First-principles data

MS-B86bl gives CuCo3 (space group P4/mmm, tetragonal) a density of states within about 0.2 eV of the Fermi level of 0.671 states/eV per atom, a mean Fermi velocity of 3.956 10⁵ m/s, a spin polarisation near the Fermi level of -60.49 % and a largest spin moment on one atom of 1.776 μB. LDA predicts that the neutral S self-interstitial (S_{i}) in ordered Hg0.5Zn0.5S (space group Pm, monoclinic) (24-atom cell, chemical potentials of the pure elements) (remark: doubtful: it includes the strain energy of another functional's geometry) has a formation energy of 1.34 eV. r2SCAN gives the (100) surface plane of Cu2MgGeSe4 (space group I-42m, tetragonal) (11.4 Å thick layer) an electron affinity of 5.18 eV. r2SCAN gives a substitutional Ru impurity at the Ir site (Ru_{Ir}) in Ir2MoMg (space group P4/mmm, tetragonal) (substitution level 1/16) a substitution energy of 0.82 eV. r2SCAN+D3(BJ)-ATM predicts that a substitutional Sn impurity at the Ge site (Sn_{Ge}) (next to 3 Ir) in PdIrMg4Ge2 (space group P-6m2, hexagonal) (12.5% Sn-doped) has a density of states within about 0.4 eV of the Fermi level of 0.183 states/eV per atom. HSE06 predicts that Zn3PdY3Ge2 (space group P-62m, hexagonal) has a density of states within about 0.2 eV of the Fermi level of 0.279 states/eV per atom. HISS gives the (010) surface of Sr3Au4Al2 (space group C2/m) (6.9 Å film) a density of states within about 0.2 eV of the Fermi level of 0.423 states/eV per atom. HISS gives a substitutional Hf impurity at the Ti site (Hf_{Ti}) in Ti6ZrSb6 (space group P6/mmm, hexagonal) (substitution level 1/12) a density of states within about 0.4 eV of the Fermi level of 0.303 states/eV per atom. r2SCAN gives a neutral Sn-on-Sr antisite (Sn_{Sr}) in SnNi4Sr2Sb3 (space group P-4m2, tetragonal) (30-atom supercell) a mean outward shift of the defect site's first shell of neighbours of -0.032 Å and a largest shift of a host atom of 0.213 Å. PET-OMat-S (machine-learned potential) gives a neutral missing Ru atom (V_{Ru}) (next to 4 Al, 2 Co, 4 Ru and 4 Ta) in Al4Co2Ru3Ta (space group Amm2, orthorhombic) (40-atom cell, chemical potentials of the pure elements) a formation energy of 2.01 eV. BEEF-vdW gives a neutral Y vacancy (next to 1 Pt and 5 S) in Y5PtS4 (space group I4/mmm) (30-atom cell) a density of states within about 0.4 eV of the Fermi level of 0.465 states/eV per atom. MACE-MPA-0 (machine-learned potential) predicts that Cu3SnO4 (space group I4mm) (remark: doubtful: it includes the strain energy of another functional's geometry) has a formation energy of -0.73 eV/atom. mBEEF predicts that Hf2Zr3TiFeSe2 (space group Cm) has a density of states within about 0.4 eV of the Fermi level of 0.723 states/eV per atom. r2SCAN gives Zn2SrAs2 (space group I4/mmm, tetragonal) a volume of 21.7 Å³/atom. r2SCAN+D3(BJ) gives Mo3S3SeTe2 (space group Cm, monoclinic) a calculated widest gap near the Fermi level of 0.791 eV and a calculated gap between filled and empty levels of 0.791 eV. LDA+U predicts that a substitutional F impurity at the O site (F_{O}) (4-fold site) in PtCuCaO4 (space group Imma, orthorhombic) (substitution level 1/16) has a net spin moment of the cell of 3 μB and a largest spin moment on one atom of 0.571 μB. LDA gives a sheet of Sn2PtS6 (space group C2/m) (1 layer) an ionization potential of 6.53 eV. HISS predicts that the (110) surface plane of Au2NiLa (space group Cmcm, orthorhombic) (11.5 Å thick layer) (remark: doubtful: it includes the strain energy of another functional's geometry) has a surface energy of 1.20 J/m2. HSE06 predicts that the (100) surface of CeTiGe (space group P4/nmm) (4.0 Å film) has a work function of 2.89 eV. SevenNet-l3i5 (machine-learned potential) predicts that a substitutional S impurity at the Se site (S_{Se}) in PtLa2Se (space group R-3m, rhombohedral) (substitution level 1/7) has a substitution energy of -0.20 eV. HISS gives the (001) surface plane of Pt2Ta (space group Pnma, orthorhombic) (17.0 Å thick layer) a calculated band gap of 0.00 eV. r2SCAN predicts that a substitutional Hf impurity at the Sc site (Hf_{Sc}) (8-fold site) in Sc5Ge3 (space group P63/mcm, hexagonal) (substitution level 1/20) has a substitution energy of 0.52 eV. PBEsol predicts that a neutral missing Ga atom (V_{Ga}) (site 2 of 5) in ordered BaIn0.5Ga3.5 (space group P-4m2, tetragonal) (30-atom cell, chemical potentials of the pure elements) (remark: doubtful) has a formation energy of 0.88 eV. r2SCAN gives PbNi10SiAs2 (space group I4/mmm, tetragonal) a density of states within about 0.4 eV of the Fermi level of 0.542 states/eV per atom. PBEsol gives AlCuNiIr (space group F-43m, cubic) a formation energy of -0.38 eV/atom. r2SCAN+SOC predicts that InPd2RhSc4 (space group R-3m, rhombohedral) has a density of states within about 0.4 eV of the Fermi level of 0.583 states/eV per atom. SOGGA gives SnSr3Ba2S6 (space group C2, monoclinic) a formation energy of -1.82 eV/atom. r2SCAN predicts that a neutral Al-on-In antisite (Al_{In}) in AlGa4In2Sb7 (space group Imm2, orthorhombic) (28-atom supercell) has a calculated widest gap near the Fermi level of 0.431 eV and a calculated gap between filled and empty levels of 0.431 eV. LDA predicts that SnAuSb2 (space group I-42d, tetragonal) has a density of states within about 0.4 eV of the Fermi level of 0.445 states/eV per atom. HSE06 predicts that the (100) surface of Ca2CuO3 (space group Immm) (9.7 Å film) has a work function of 3.07 eV. PBEsol predicts that a neutral Mo-on-Al antisite (Mo_{Al}) (site 3 of 5) in Al9CoRuMo (space group P1, triclinic) (36-atom cell, chemical potentials of the pure elements) has a formation energy of 0.42 eV. r2SCAN gives the (110) surface plane of SnSr2O4 (space group Cmce, orthorhombic) (5.2 Å thick layer) a surface energy of 1.21 J/m2.